Calculations on KNa3H2O2Cl2 (Pm) with HSE06 yield an effective mass of electrons of 0.44 m_e.
Calculations on Cd3ZnTe3S (Pmm2) with HSE06 yield a calculated minimum direct energy gap of 1.281 eV.